Calculated properties

Cu<sub>6</sub>Ni<sub>6</sub>Ag<sub>2</sub>Co [Fmm2] by MACE-MPA-0 (machine-learned potential) → formation energy per atom 0.12 eV/atom
Ti<sub>2</sub>Hf<sub>2</sub>Mg<sub>4</sub>P<sub>3</sub>N<sub>5</sub> [P1] by r2SCAN → formation energy per atom -1.15 eV/atom
WBaN<sub>3</sub> [C2/m] by r2SCAN+SOC (remark: doubtful: it includes the strain energy of another functional's geometry) → formation energy per atom -0.77 eV/atom
SnK<sub>2</sub>Cs<sub>2</sub>GeF<sub>12</sub> [C2] by MS-B86bl (remark: doubtful: it includes the strain energy of another functional's geometry) → formation energy per atom -2.62 eV/atom
CoLaPoO<sub>6</sub> [P312] by r2SCAN → formation energy per atom -1.79 eV/atom
Sc<sub>4</sub>AsTe<sub>4</sub> [I4/m] by WC (remark: doubtful: it includes the strain energy of another functional's geometry) → formation energy per atom -1.21 eV/atom
BaNiRuGe2 [I-4m2] by HSE06 (remark: doubtful: it includes the strain energy of another functional's geometry) → formation energy per atom -0.53 eV/atom
LaAu2ZnAl [I-4m2] by PBEsol → formation energy per atom -0.64 eV/atom
PbFe<sub>2</sub>Sr<sub>2</sub>BaO<sub>9</sub> [P-3m1] by PBEsol → formation energy per atom -1.92 eV/atom
Al<sub>5</sub>Rh<sub>4</sub>Ta [P4/mmm] by r2SCAN+SOC (remark: doubtful: it includes the strain energy of another functional's geometry) → formation energy per atom -0.98 eV/atom
AlAg<sub>5</sub>La<sub>6</sub> [Cmmm] by PBEsol → formation energy per atom -0.24 eV/atom
Ni<sub>2</sub>Cu<sub>5</sub>MnCa<sub>4</sub>As<sub>8</sub> [I-42m] by r2SCAN → formation energy per atom -0.62 eV/atom
TaInO<sub>4</sub> [C2/m] by r2SCAN → formation energy per atom -2.58 eV/atom
CdZn<sub>3</sub>Mg<sub>4</sub>S<sub>8</sub> [P1] by PET-OMat-S (machine-learned potential) → formation energy per atom -1.09 eV/atom
Pt2ZnGa2 [P-3m1] by r2SCAN → formation energy per atom -0.63 eV/atom
tetragonal NbYO<sub>4</sub> by optB88-vdW → formation energy per atom -3.63 eV/atom